With r2SCAN ΔSCF, we obtain for an O atom (neighbours In at 2.09 Å (which has 5 O), In at 2.10 Å (5 O), In at 2.14 Å (5 O); 2.63 Å from the defect) at an O vacancy (charge +2; the missing O was bonded to 2 In and 2 Zn; nearest metals Zn at 2.2 Å, In at 2.4 Å, In at 2.4 Å, Ga at 3.0 Å and Zn at 3.5 Å) in InGaZnO4 in the amorphous state (remark: not checked against measurements; a learned potential made the glass; includes a lasting rearrangement of the glass; without the cell's charged background, about 0.2 eV higher per unit of positive charge) an O 1s binding energy relative to the average for oxygen in the defect-free film of -0.05 eV.